DFT results

Task: estimate the GGA-PBEsol result for cubic monocalcium silicate perovskite (at 9 GPa).
Answer: hole mass (harmonic mean over directions) 0.842 m_e

Task: estimate the HLE17 result for K2 O4 P1 Tl1 [Imm2] (-0.75% isotropic strain within the (001) plane) (remark: doubtful).
Answer: hole mass (harmonic mean over directions) 1.662 m_e

Task: estimate the TM result for C7H8N4S [P21] (at 2 GPa).
Answer: hole mass (harmonic mean over directions) 2.598 m_e

Task: estimate the rVV10 result for C34H20F4O2 [P-1] (at 4.5 GPa) (remark: doubtful).
Answer: hole mass (harmonic mean over directions) 1.305 m_e

Task: estimate the r²SCAN result for Bi2YInO6 [Pc] (+2.4% biaxial strain in the (001) plane) (remark: doubtful).
Answer: hole mass (harmonic mean over directions) 2.029 m_e

Task: estimate the LDA (VWN) result for calcium nitride chloride [R-3m] (remark: doubtful).
Answer: hole mass (harmonic mean over directions) 2.309 m_e

Task: estimate the DFT-LDA result for Mg2 Pb2 S1 Se3 [P4mm].
Answer: hole mass (harmonic mean over directions) 0.361 m_e

Task: estimate the r²SCAN result for C6 Ge6 Si3 Sn1 [Pm] (+1% isotropic strain within the (001) plane).
Answer: hole mass (harmonic mean over directions) 0.408 m_e, energy relative to the unstrained cell 3.069 meV/atom and mean in-plane stress, positive in tension 3.538 GPa

Q: What does GLLB-SC give for S12 W1 Y6 [R-3] (-2.4% (0001) biaxial strain, out-of-plane dimension fixed)?
A: The hole mass (harmonic mean over directions) is 0.653 m_e.

Task: estimate the r²SCAN result for Sr2BiAsO2Te3 [Cm] (on the lattice of Sr2BiSbO2Te3).
Answer: hole mass (harmonic mean over directions) 0.261 m_e

Task: estimate the r²SCAN+rVV10 result for As2 Fe2 Se1 Te1 [P-1] (remark: doubtful).
Answer: hole mass (harmonic mean over directions) 1.226 m_e

Q: What does mBJ give for Be1 Mg1 O2 [I-42d]?
A: The hole mass (harmonic mean over directions) is 1.367 m_e.

Q: What does GGA-PBEsol give for Ca1 I4 K2 [C2/m] (using the CaTl2I4 cell parameters)?
A: The hole mass (harmonic mean over directions) is 1.232 m_e, the shear modulus (Hill average) is 7.07 GPa, the Young's modulus (Hill average) is 18.03 GPa, the Poisson's ratio (Hill average) is 0.275 and the longitudinal speed of sound in a polycrystal is 2.472 km/s.

Q: What does MS-PBEl give for 1T-SnSe2 [P-3m1] (+1.5% biaxial strain in the (10-10) plane)?
A: The hole mass (harmonic mean over directions) is 0.462 m_e.

Task: estimate the GGA-PBEsol result for SnSc2Se2Te2 [C2] (C2 order).
Answer: hole mass (harmonic mean over directions) 0.300 m_e and energy relative to the Imm2 order -8.356 meV/atom

Q: What does GGA-PBEsol give for Li2 Mg1 Si1 Te4 [I-42m] (remark: doubtful)?
A: The hole mass (harmonic mean over directions) is 0.981 m_e.